Hf2TaSe3Te3 [P1] was studied in HSE06+D3(BJ), where its calculated band gap Eg equals 0.00 eV.
tetragonal cesium zinc tin telluride Cs2ZnSnTe4 [I-42m, tetragonal] was studied in r2SCAN, where its average volume per atom equals 39.2 Å³ per atom.
Within rVV10, TaSn3S8 [P-3m1] is found to have a DOS near EF (about ±0.4 eV) of 0.221 states/eV per atom.
Within PBEsol, a (100)-oriented orthorhombic Ca-Ag-Sn compound CaAg2Sn surface [Pmmn, orthorhombic] (12.2 Å film) is found to have a surface energy per unit area of 0.82 J/m^2.
Within SOGGA, a (110)-oriented tetragonal Ca-Pb compound CaPb surface [P4/mmm, tetragonal] (5.0 Å film) is found to have a DOS near EF (about ±0.2 eV) of 0.577 states/eV per atom.
A neutral Rb vacancy (site 2 of 3) in Rb3KCu2P2 [Pm] (32-atom cell) was studied in PBEsol0 (remark: doubtful), where its M_tot per cell equals 1 μB.
Neutral V_Cu (site 1 of 7) in orthorhombic copper zinc germanide Cu14ZnGe [Amm2, orthorhombic] (48-atom cell, from the pure elements) was studied in r2SCAN, where its E_f equals 1.24 eV.
Within MACE-MPA-0+D3(BJ) (machine-learned potential), neutral V_O (next to 1 Cd, 2 Mg and 3 Zn) in monoclinic ordered Mg0.25Cd0.25Zn0.5O [P2/m, monoclinic] (32-atom cell, from the pure elements) is found to have an E_f of 4.71 eV.
Neutral Pd_Ag in trigonal Pd-Ag-Cu compound Pd3AgCu2 [P-3m1, trigonal] (54-atom cell, from the pure elements) was studied in PBEsol, where its E_f equals -0.06 eV.
In the lab, DyVO4 (I41/amd) shows an ordered moment of 9 μB (for Dy, 1.85 K). Within TASK, zircon DyVO4 is found to have a largest atomic spin magnetic moment of 4.825 μB.
A nanosheet of monoclinic cobalt aluminum chloride CoAlCl6 [C2, monoclinic] (3 layers) was studied in LDA, where its calculated band gap Eg equals 1.12 eV.
monoclinic barium tin germanide BaSnGe [P2/c, monoclinic] was studied in vdW-DF2 (remark: doubtful: it includes the strain energy of another functional's geometry), where its formation enthalpy equals -0.51 eV per atom.
Neutral Ru_Ni (12-fold site) in hexagonal La6RuNi4Al3Sn [P-6m2, hexagonal] (30-atom cell, from the pure elements) was studied in r2SCAN, where its E_f equals 0.39 eV.
Within r2SCAN, a (11-20)-oriented hexagonal nickel cobalt germanide NiCo2Ge2 surface [P-6m2, hexagonal] (3.9 Å film) (remark: not the ground state) is found to have a surface energy per unit area of 1.30 J/m^2.
A neutral Ni-on-Ce antisite in CeNiZn [P-62m] (27-atom cell) was studied in r2SCAN, where its DOS near EF (about ±0.4 eV) equals 2.023 states/eV per atom.
Within AM05, Ti2TaNbCo4Al4 [Cm] (remark: doubtful: it includes the strain energy of another functional's geometry) is found to have a formation enthalpy of -0.33 eV per atom.
tetragonal Pt-Cu-Al compound Pt2CuAl [P4/mmm, tetragonal] was studied in LDA, where its DOS near EF (about ±0.4 eV) equals 0.214 states/eV per atom.
Neutral Si_Fe in tetragonal manganese iron silicide MnFeSi2 [P4/mmm, tetragonal] (32-atom cell) was studied in PBEsol, where its DOS near EF (about ±0.4 eV) equals 0.653 states/eV per atom.
A neutral Be vacancy in NaBe4As3 [P4/mmm] (64-atom cell) was studied in r2SCAN, where its calculated maximum gap around the Fermi energy equals 0.560 eV and its calculated occupied-unoccupied gap equals 0.000 eV.
Within HSE06, tetragonal barium cobalt sodium nitride Ba2CoNaN [P4/mmm, tetragonal] is found to have an average volume per atom of 25.0 Å³ per atom.
Within LDA, a (010)-oriented monoclinic strontium tantalum fluoride SrTaF7 surface [P21/m, monoclinic] (10.8 Å film) is found to have an E_vac − E_VBM of 9.37 eV.
monoclinic ordered GaSe0.5S0.5 [Pm, monoclinic] was studied in TASK (remark: doubtful), where its me* equals 0.45 m_e.
Within r2SCAN+rVV10, a (100)-oriented orthorhombic beryllium zinc telluride BeZn2Te3 surface [Imm2, orthorhombic] (6.3 Å film) is found to have an E_vac − E_VBM of 5.56 eV.
Within r2SCAN, neutral V_Zn (site 1 of 2) in orthorhombic rubidium zinc sulfide Rb2Zn3S4 [Ibam, orthorhombic] (36-atom cell) is found to have a M_tot per cell of 2 μB and a largest atomic spin magnetic moment of 0.295 μB.